Calculated properties

1. Mo6GaAs in Pm-3, on the lattice of Mo6GaSb: DFT (PBE) mean distance to the closest neighbouring atom 2.591 angstrom, average of the 12 shortest interatomic distances from the As site 2.818 angstrom
2. PbRuP₂ in #160, at 8 GPa: PET-OMat-S (machine-learned potential) V/N 21.0 Å3/atom
3. ordered W₀.₅Mo₀.₅O₃ in #31, -1% biaxial strain in the (010) plane: rev-vdW-DF2 hole conductivity effective mass (directional harmonic mean) 1.820 m_e, total energy per atom referenced to zero strain 2.554 meV/atom, ⟨σ∥⟩ (tension positive) -3.171 GPa
4. ordered Ge₀.₁Si₀.₉ in #119, +1.6% uniaxial strain along [100], other dimensions held: DFT (PBE) hole conductivity effective mass (directional harmonic mean) 0.204 m_e
5. InGa₂P₃ in #156: GW (G0W0@LDA) calculated minimum vertical band gap 1.355 eV
6. ScCu₃In₂O₆ in #12: DFT (PBEsol) formation enthalpy -1.59 eV atom⁻¹
7. AgZn in #166: DFT-LDA calculated Eg 0.00 eV; vs expt.: AgZn (phase not stated): band gap 0 eV (metallic, no gap)
8. In₃Ga₂P₂As₃ in #160, at 2 GPa: GFN1-xTB (tight binding) V/N 24.5 Å3/atom